Simulation summary

Q: What does PBEsol give for MnCo4Pd in #10?
A: The polycrystalline longitudinal elastic wave velocity vl is 5.750 km/s, the transverse elastic wave velocity in the polycrystal is 3.092 km/s and the elastic Debye temperature θD is 454.3 K.